Q: What does DFT-LDA give for trigonal TaW$_{3}$S$_{2}$Se$_{4}$Te$_{2}$ (space group No. 156) (P3m1-type order, 0% pairs of dissimilar atoms)?
A: The electronic DOS in a window of about ±0.4 eV centered on the Fermi energy is 0.266 states/eV per atom.